Computed values

compound, symmetry, case, theory, remark, result
orthorhombic Au2BaP4, No. 70, Se incorporated on the P sublattice, DD-RSH-CAM, further charges may be stable, (0/+) defect level above the top of the valence band 0.64 eV; (0/+) defect level below the bottom of the conduction band 0.01 eV
Cs2Ac2ZrSe6, C2/m, "N on Se's site, site 4i at 0.23 0 0.31", HSE, -, (+/2+) defect level above the top of the valence band 0.35 eV; (+/2+) defect level below the bottom of the conduction band 2.33 eV; (-/+) defect level above the top of the valence band 0.72 eV; (-/+) defect level below the bottom of the conduction band 1.96 eV
orthorhombic CaHAsO4·H2O, No. 60, native H interstitial, HSE, -, (-/+) defect level above the top of the valence band 4.39 eV; (-/+) defect level below the bottom of the conduction band 1.88 eV
BaAs2O6, C2/c, interstitial O, r2SCAN with HSE06 band edges, -, (+/2+) defect level above the top of the valence band 0.56 eV; (+/2+) defect level below the bottom of the conduction band 4.44 eV; (0/+) defect level above the top of the valence band 1.54 eV; (0/+) defect level below the bottom of the conduction band 3.46 eV; (-/0) defect level above the top of the valence band 2.36 eV; (-/0) defect level below the bottom of the conduction band 2.64 eV